Compound	Symmetry	Case	Theory	Remark	Result
initially clean InP(110) after adsorption of 1.4 I atoms per nm²	-	reaction HI(g) → I(surface) + 1/2 H2(g), simulation cell with a 1.47 nm² cross-section parallel to the surface	r2SCAN+rVV10	this method missed its lab check on metals	ΔE_r averaged over coverage from 0 to this value -1.15 eV
amorphous indium zinc oxide with an atomic In:Zn ratio of 1:5	-	O atom (bonded to 1 In and 4 Zn; 3.03 Å from the defect) at an O vacancy (charge 0; the missing O was bonded to 1 In and 3 Zn; nearest metals Zn at 1.5 Å, Zn at 2.0 Å, Zn at 2.4 Å, In at 2.5 Å and Zn at 3.1 Å)	r2SCAN	not checked against measurements; a learned potential made the glass; with the core hole its sign may differ	ΔE_B(O 1s, initial state) with respect to the pristine-film O average 0.33 eV; initial-state O 1s core-level binding energy shift relative to the same atom in the defect-free structure 0.01 eV
cubic NbC	Fm-3m, #225	Zn diffusing interstitially	PBEsol on r2SCAN geometries	not checked against measurements; the ideal crystal is unstable in this method	migration energy for three-dimensional diffusion 2.26 eV; transition-state solution energy of Zn, highest saddle, vs. elemental bulk Zn 9.35 eV
TS2 of H₂O₂-mediated oxidation of the In-Sb bond in the InCl₂(H₂O)-SbH₂ cluster (InSb model) in aqueous solution	-	3 further explicit waters, etchant at 1 mol/L, multistep oxidation; at this point: Sb-O forms, In-Sb breaks and O-O breaks	ωB97M-V/SMD//B3LYP-D4	-	Wiberg bond index (WBI) for the In-Sb bond to the departing group 0.74; intrinsic atomic orbital partial charge on the central indium atom 1.00 e; partial charge on the leaving antimony from intrinsic atomic orbital analysis 0.18 e
amorphous gallium zinc oxide with an atomic Ga:Zn ratio of 1:2	-	O atom (bonded to 1 Ga and 2 Zn at 1.84 to 1.90 Å), quenched sample no. 3, free of defects	HSE06 on r2SCAN geometries	such values missed their lab check; a learned potential made the glass	NQCC C_Q for ¹⁷O 5.44 MHz
β-Si₃N₄	-	C incorporated on the Si sublattice next to Ti incorporated on the Si sublattice, total spin moment of 0 μB in the -2 charge state and 1 μB in the -3 charge state, with a metastable structure in the -3 charge state	HSE06	the spin is unsure; such values missed their lab check	full width at half maximum of the emission band at 0 K for hole capture at charge -3 0.53 eV
bare Ru(0001)	-	band of the Ta-N stretch of N bonded to two C and Ta (2 modes per cell) at the reacting site after the step Ta(NMe2)5 → Ta(NMe2)4* + NMe2*, 1.0 nm² cell	r2SCAN+rVV10	such values missed their lab check in r2SCAN+rVV10; the product may have lower forms	intensity-weighted mean harmonic frequency 315 cm-1; harmonic frequency of the deuterated isotopologue (D replacing H) 280 cm-1
amorphous gallium zinc oxide with an atomic Ga:Zn ratio of 1:1	-	O atom (neighbours Ga at 1.82 Å (which has 4 O), Ga at 1.93 Å (5 O), Zn at 2.01 Å (4 O); 1.91 Å from the defect) at an O vacancy (charge +2; the missing O was bonded to 2 Ga and 1 Zn; nearest metals Zn at 2.1 Å, Ga at 2.1 Å, Ga at 2.5 Å, Ga at 3.1 Å and Ga at 3.7 Å)	LAK with a full core hole on r2SCAN geometries	such values missed their lab check; a learned potential made the glass; includes a lasting rearrangement of the glass	chemical shift of the O K absorption edge onset vs. the same atom with the defect absent -0.12 eV; O K-edge XAS centroid shift vs. the same atom in the defect-free structure -0.02 eV